| crystal | symmetry | functional | result |
|---|---|---|---|
| Li2NpSe3 | Cmmm | r²SCAN | abs(m_spin) on Np (SOC) 2.88 μ_B |
| Sc3IBr7 | Cm | r2SCAN+rVV10 | abs(m_spin) on Sc (SOC) 0.22 μ_B; total spin mag. moment incl. SO coupling 1.00 μB per formula unit |
| NaYbSe2 | R-3m | r²SCAN | abs(m_spin) on Yb (SOC) 0.59 μ_B |
| Cs4U3NpS12 | Im-3m | r2SCAN+rVV10 | abs(m_spin) on Np (SOC) 2.73 μ_B; total spin mag. moment incl. SO coupling 1.00 μB per formula unit |
| Li2CdPuCl8 | P2/m | r2SCAN+rVV10 | abs(m_spin) on Pu (SOC) 3.66 μ_B; total spin mag. moment incl. SO coupling 3.84 μB per formula unit |
| Th2Fe17H3 | R-3m | r²SCAN | abs(m_spin) on Th (SOC) 0.28 μ_B; total spin mag. moment incl. SO coupling 41.44 μB per formula unit |
| Ta3Nb4V | P4/mmm | r²SCAN | abs(m_spin) on V (SOC) 1.57 μ_B |
| Sr2CuAtO6 | C2/m | r²SCAN | abs(m_spin) on Cu (SOC) 0.60 μ_B |
| U4RhGa12 | Im-3m | r²SCAN | abs(m_spin) on U (SOC) 2.15 μ_B |
| Ca2BiMnO6 | P21/m | r2SCAN+U | abs(m_spin) on Mn (SOC) 3.38 μ_B |
| defect pyrochlore PbTcO3 | - | r²SCAN | abs(m_spin) on Tc (SOC) 1.44 μ_B; total spin mag. moment incl. SO coupling 2.50 μB per formula unit |
| AuRhF5 | C2/c | r²SCAN | abs(m_spin) on Au (SOC) 0.49 μ_B; total spin mag. moment incl. SO coupling 0.95 μB per formula unit |
| iron diantimonide (FeSb2) | I4/mcm | r²SCAN | abs(m_spin) on Fe (SOC) 2.84 μ_B; total spin mag. moment incl. SO coupling 2.62 μB per formula unit |
| MnSn2TaO8 | Cmmm | r2SCAN+U | abs(m_spin) on Mn (SOC) 3.38 μ_B |
| Rb2ScPuO6 | Fm-3m | r²SCAN | abs(m_spin) on Pu (SOC) 1.09 μ_B |
| La2MnPt9 | P4/mmm | r²SCAN | abs(m_spin) on Mn (SOC) 4.19 μ_B |